DFT (r2SCAN) run on Li3PaZr2S6 [C2/m] finished: sizes of spin moments (with spin-orbit coupling, Pa) = 0.51 μB, sizes of spin moments (with spin-orbit coupling, Zr) = 0.33 μB